Cu in Fm-3m, Ge migration by the vacancy mechanism, path: the lowest for long-range travel, on Cu's site, paired with a vacancy of Cu; RPBE; diffusion barrier: 0.69 eV
the Si adatom on Si/Zr-terminated C49 ZrSi2(001), ideal cut; PBEsol (remark: the same calculation in r2SCAN missed its lab check on pure metals' adatoms; a lower path may exist; this ideal face wouldn't be stable in equilibrium); Em⊥, migration barrier perpendicular to the [100] direction: 1.92 eV; energy barrier for migration transverse to [100] from the lowest metastable minimum on the path: 1.68 eV
diffusion of the O self-interstitial along the (-111) twin boundary in monoclinic ZrO2, defect charge -2; DD-PBE0 (remark: not checked against measurements; no finite-size charge correction; the two grains differ in potential); barrier height for diffusive migration along [101]: 1.39 eV; Em in the plane, perpendicular to [101]: 1.39 eV; minimum migration barrier over directions, relative to the bulk value: 1.17 eV
TaSi2 in P6222, Ni migration by the vacancy mechanism, on Ta's site, paired with a vacancy of Ta; RPBE on r2SCAN geometries (remark: not checked against measurements; an upper bound; activation energies built on it missed their lab check); energy barrier for migration parallel to [001]: 4.91 eV; upper bound on the barrier to 3D long-range migration, Em: 5.15 eV; highest saddle-point energy for solute jumps, relative to the most stable solute–vacancy pair: 3.08 eV
titanium nitride in #225, copper diffusion by exchange with a vacancy, on the N sublattice, in a pair with one N vacancy; RPBE on r2SCAN geometries (remark: not checked against measurements; activation energies built on it missed their lab check); Em (3D): 2.55 eV; highest saddle-point energy for solute jumps, relative to the most stable solute–vacancy pair: 1.77 eV
β-silicon nitride, V_N-mediated S_N diffusion, path: the lowest for long-range travel, charge +2; PBEsol (remark: not checked against measurements); diffusion barrier: 4.50 eV
Al adatom on Al-terminated D023 Al3Zr(110), without reconstruction, thermodynamically most stable termination; r2SCAN (remark: this method missed its lab check on pure metals' adatoms; uses lower magnetic states in which it wasn't relaxed); Em∥, migration barrier in the [-110] direction: 0.85 eV; total activation energy of diffusion (E_form + E_mig) in the [-110] direction, stoichiometric crystal at 300 °C: 1.16 eV; Em⊥, migration barrier perpendicular to the [-110] direction: 1.34 eV; ΔEf + ΔEm for diffusive transport perpendicular to [-110], stoichiometric crystal at 300 °C: 1.64 eV
V2AlC in P63/mmc, Ru migration by the interstitial mechanism; optB86b-vdW on r2SCAN geometries (remark: not checked against measurements); activation energy for migration within the (001) plane: 0.41 eV; upper bound on the barrier to 3D long-range migration, Em: 6.11 eV; highest saddle-point energy along the Ru diffusion path relative to bulk Ru: 3.28 eV